oxidation of the Si–Ge linkage in the SiGe model compound SiH2(OH)–Ge(SiH3)3 with AcOOH in H2O, 3 further explicit waters, etchant at 1 mol/L, multistep oxidation by ωB97M-V/SMD//B3LYP-D4 (remark: this method missed its lab check; ωB97M-V's barriers for Ge and SiGe are far above those from measured etch rates) => gas-phase electronic component of the free-energy barrier at 25 °C 1.4 kJ mol⁻¹, continuum solvation contribution to ΔG‡ at 25 °C 4.6 kJ mol⁻¹, vibrational zero-point term in the activation Gibbs energy at T = 25 °C 7.9 kJ mol⁻¹, thermal enthalpy correction to ΔG‡ (excluding ZPE) at 25 °C -4.3 kJ mol⁻¹, ΔG‡ − ΔH‡ at 25 °C (entropic term, −TΔS‡) 66.0 kJ mol⁻¹
the aqueous cleavage of the Hf-O bond of Hf(OH)3-OHf(OH)3 (a cluster model of HfO2) by OH⁻, 1 further explicit water, etchant at 1 mol/L, hydrolysis by ωB97M-V/SMD//B3LYP-D4 (remark: this method missed its lab check; the metal has fewer neighbors than in many solids, so may react far more easily than its film; the metal may hold too few waters; with so few waters the separated reactants lie too high, so the etchant seems too reactive; ωB97M-V's barriers on metals are below measured ones; forms with a further bridge, which can be much lower, were left out) => gas-phase electronic component of the free-energy barrier at 25 °C 41.5 kJ mol⁻¹, continuum solvation contribution to ΔG‡ at 25 °C 16.6 kJ mol⁻¹, vibrational zero-point term in the activation Gibbs energy at T = 25 °C -1.2 kJ mol⁻¹, thermal enthalpy correction to ΔG‡ (excluding ZPE) at 25 °C -3.0 kJ mol⁻¹, ΔG‡ − ΔH‡ at 25 °C (entropic term, −TΔS‡) 5.5 kJ mol⁻¹